Crystal & Case & Method & Remark & Result \\
\hline
N on O's site in amorphous In-Zn oxide (In:Zn = 1:3) & mean over sites & HSE06 & a learned potential made the glass; not checked against measurements, and a related check on crystals missed; a single hole may be bound too weakly & donor level (1+/0) below E$_c$ 0.54 eV; acceptor level (0/1-) below E$_c$ 0.72 eV; donor level (1+/0) above E$_v$ 1.52 eV; acceptor level (0/1-) above E$_v$ 1.34 eV \\
amorphous indium gallium oxide (In:Ga = 1:1 in atomic ratio) with interstitial oxygen & site hosting a peroxo group at defect charge 0, one O having Ga neighbors at 1.93 and 1.94 Å, its partner Ga at 1.98 Å and In at 2.15 Å & HSE06 & a learned potential made the glass; not checked against measurements, and a related check on crystals missed; the RPA puts such levels lower in energy; one site in one model; includes a lasting rearrangement of the glass & transition level (0/2-) below E$_c$ 1.33 eV \\
fluorine incorporated in place of oxygen in an amorphous In-Zn-O network (In-to-Zn ratio of 2 to 1) & original O-site coordination: 1 Zn + 2 In at 1.90, 2.05 and 2.08 Å, respectively & DD-PBE0 & a learned potential made the glass; not checked against measurements; one site in one model; the ion has left its site, so it's more like an interstitial near a neutral vacancy; includes a lasting rearrangement of the glass & transition level (1+/1-) below E$_c$ -0.62 eV \\
interstitial O$_2$ molecule in amorphous In-Ga-Zn oxide (In:Ga:Zn = 2:1:2) & site: beside a void, species at charge 0: triplet O$_2$, metal bonds: Zn at 2.45 Å for one O, none for the other O & HSE06 & a learned potential made the glass; not checked against measurements, and a related check on crystals missed; one site in one model; includes a lasting rearrangement of the glass & transition level (0/2-) below E$_c$ 0.45 eV; acceptor level (0/1-) below E$_c$ 0.65 eV \\
F occupying the oxygen site in a-InGaZnO$_4$ & at an O site originally bonded to Ga at 1.92 Å, Zn at 2.00 Å, Ga at 2.11 Å, In at 2.25 Å & HSE06 & a learned potential made the glass; not checked against measurements; one site in one model & transition level (1+/1-) below E$_c$ -0.73 eV \\
substitutional N at the O site in a-InGaZnO with In:Ga:Zn = 5:1:6 & O position, pre-defect bond distances (Å): 2.03 (In), 2.05 (Zn), 2.09 (In), 2.44 (Zn) & HSE06 (relaxed in HSE06) & a learned potential made the glass; not checked against measurements, and a related check on crystals missed; the RPA puts such levels lower in energy; one site in one model & transition level (1+/1-) below E$_c$ 0.33 eV \\
substitutional F at the O site in a-InGaZnO with In:Ga:Zn = 1:3:2 & O site, first coordination shell in the undefected structure: 2 Ga (1.86, 1.89 Å) + 1 In (2.19 Å) & HSE06 & a learned potential made the glass; not checked against measurements; one site in one model; includes a lasting rearrangement of the glass & transition level (1+/1-) below E$_c$ -0.24 eV \\
substitutional F at the O site in a-InGaZnO with In:Ga:Zn = 3:2:1 & on a threefold-coordinated O site with In neighbors at 2.08, 2.13 and 2.27 Å in the pristine host & HSE06 (relaxed in HSE06) & a learned potential made the glass; not checked against measurements; one site in one model & transition level (1+/1-) below E$_c$ -0.41 eV \\
C on B's site beside C on N's site in free-standing monolayer h-BN & - & r2SCAN+rVV10 + spin-orbit coupling & the conduction band edge is a weakly bound state; such values missed their lab check & donor level (1+/0) below E$_c$ 5.56 eV \\
interstitial O in amorphous Ga-Zn oxide (Ga:Zn = 5:1) & at a site where it rests at charge 0 as a peroxide ion, with O bonded to Ga at 1.94 Å, Ga at 2.27 Å, and O bonded to Ga at 1.92 Å, Zn at 2.25 Å, Ga at 2.32 Å & r2SCAN & a learned potential made the glass; not checked against measurements, and a related check on crystals missed; the RPA puts such levels lower in energy; one site in one model & transition level (0/2-) below E$_c$ 1.59 eV \\
interstitial H in amorphous In-Ga-Zn oxide (In:Ga:Zn = 4:1:1) & mean over sites & r2SCAN & a learned potential made the glass; not checked against measurements; the RPA puts such levels lower in energy & position of the (+1/-1) defect level below the bottom of the conduction band (hydride centres only in the -1 state) -1.26 eV \\
amorphous indium gallium zinc oxide (In:Ga:Zn = 2:3:1 in atomic ratio) with interstitial oxygen & at a site where it rests at charge 0 as a peroxide ion, with O bonded to Ga at 1.95 Å, In at 2.11 Å, and O bonded to Ga at 2.09 Å, In at 2.17 Å, In at 2.27 Å & r2SCAN & a learned potential made the glass; not checked against measurements, and a related check on crystals missed; the RPA puts such levels lower in energy; one site in one model & transition level (0/2-) below E$_c$ 1.01 eV \\
an interstitial O2 molecule in amorphous In-Ga-Zn oxide (In:Ga:Zn = 2:1:3) & at a site beside a void where it rests at charge 0 as a triplet O2 molecule, with O bonded to Zn at 2.29 Å, and O bonded to In at 2.55 Å & HSE06 (relaxed in HSE06) & a learned potential made the glass; not checked against measurements, and a related check on crystals missed; one site in one model; includes a lasting rearrangement of the glass & transition level (0/2-) below E$_c$ 1.12 eV; double acceptor level (1-/2-) below E$_c$ 1.10 eV \\
amorphous indium gallium zinc oxide (In:Ga:Zn = 1:2:1 in atomic ratio) with interstitial hydrogen & 171-atom cell, configuration 4 & HISS & a learned potential made the glass; not checked against measurements & (+1/-1) transition level below the conduction band minimum (most stable site for each charge state, hydride only for charge -1) -0.48 eV; E$_c$ − E(+1/-1), lowest-energy site for each charge state -0.33 eV \\
interstitial H in amorphous In-Ga-Zn oxide (In:Ga:Zn = 4:2:3) & 168-atom sample no. 2 & HSE06 (relaxed in HSE06) & a learned potential made the glass; not checked against measurements; the RPA puts such levels lower in energy & (+1/-1) transition level below the conduction band minimum (most stable site for each charge state, hydride only for charge -1) -0.91 eV; E$_c$ − E(+1/-1), lowest-energy site for each charge state -0.82 eV \\
substitutional F at the O site in a-InGaZnO with In:Ga:Zn = 1:3:6 & at an O site with original Zn–O bond lengths of 1.97, 1.97, 1.98 and 2.07 Å & HSE06 (relaxed in HSE06) & a learned potential made the glass; not checked against measurements; one site in one model; the ion has left its site, so it's more like an interstitial near a neutral vacancy & transition level (1+/1-) below E$_c$ -0.37 eV \\
F on O's site in amorphous In-Ga-Zn oxide (In:Ga:Zn = 2:2:1) & at an O site originally bonded to Ga at 1.88 Å, Ga at 1.93 Å, In at 2.13 Å & r2SCAN & a learned potential made the glass; not checked against measurements; one site in one model; in a larger cell the conduction band may take its electrons & transition level (1+/1-) below E$_c$ -0.82 eV \\
amorphous indium zinc oxide (In:Zn = 1:1 in atomic ratio) with interstitial hydrogen & 162-atom cell, configuration 3 & HSE06 & a learned potential made the glass; not checked against measurements; the RPA puts such levels lower in energy & (+1/-1) transition level below the conduction band minimum (most stable site for each charge state, hydride only for charge -1) -1.32 eV; E$_c$ − E(+1/-1), lowest-energy site for each charge state -1.09 eV \\
N on O's site in amorphous In-Ga-Zn oxide (In:Ga:Zn = 10:1:1) & at an O site originally bonded to In at 2.11 Å, In at 2.18 Å, In at 2.20 Å, In at 2.44 Å & HSE06 (relaxed in HSE06) & a learned potential made the glass; not checked against measurements, and a related check on crystals missed; the RPA puts such levels lower in energy; one site in one model & transition level (1+/1-) below E$_c$ 0.16 eV \\
amorphous indium gallium oxide (In:Ga = 3:1 in atomic ratio) with interstitial oxygen & peroxide-type site, coordination in charge state 0: O_a (Ga 1.90 Å, In 2.24 Å, In 2.45 Å), O_b (In 2.18 Å, In 2.28 Å) & r2SCAN & a learned potential made the glass; not checked against measurements, and a related check on crystals missed; a single hole may be bound too weakly; one site in one model & acceptor level (0/1-) below E$_c$ 0.12 eV; double acceptor level (1-/2-) below E$_c$ 0.84 eV; acceptor level (0/1-) above E$_v$ 1.16 eV; double acceptor level (1-/2-) above E$_v$ 0.44 eV \\
interstitial O in amorphous In-Ga oxide (In:Ga = 2:1) & at a site where it rests at charge 0 as a peroxide ion, with O bonded to Ga at 1.98 Å, In at 2.30 Å, In at 2.32 Å, and O bonded to Ga at 2.13 Å, In at 2.13 Å & HISS & a learned potential made the glass; not checked against measurements, and a related check on crystals missed; a single hole may be bound too weakly; one site in one model & acceptor level (0/1-) below E$_c$ 0.96 eV; double acceptor level (1-/2-) below E$_c$ 1.97 eV; acceptor level (0/1-) above E$_v$ 2.34 eV; double acceptor level (1-/2-) above E$_v$ 1.33 eV \\
N occupying the oxygen site in a-Ga$_2$O$_3$ & average over sites & DD-PBE0 & a learned potential made the glass; not checked against measurements, and a related check on crystals missed & transition level (1+/1-) below E$_c$ 2.12 eV; transition level (1+/1-) above E$_v$ 2.73 eV \\
an interstitial O2 molecule in amorphous In-Ga-Zn oxide (In:Ga:Zn = 1:4:1) & at a site beside a void where it rests at charge 0 as a triplet O2 molecule, with O bonded to no metal, and O bonded to In at 2.62 Å & HISS & a learned potential made the glass; not checked against measurements, and a related check on crystals missed; one site in one model; includes a lasting rearrangement of the glass & transition level (0/2-) below E$_c$ 1.56 eV; acceptor level (0/1-) below E$_c$ 1.93 eV \\
interstitial O$_2$ molecule in amorphous In-Ga-Zn oxide (In:Ga:Zn = 3:1:2) & at a site beside a void where it rests at charge 0 as a triplet O2 molecule, with O bonded to Zn at 2.48 Å, and O bonded to In at 2.46 Å & HISS & a learned potential made the glass; not checked against measurements, and a related check on crystals missed; one site in one model & transition level (0/2-) below E$_c$ 1.25 eV; acceptor level (0/1-) below E$_c$ 1.42 eV; double acceptor level (1-/2-) below E$_c$ 1.08 eV \\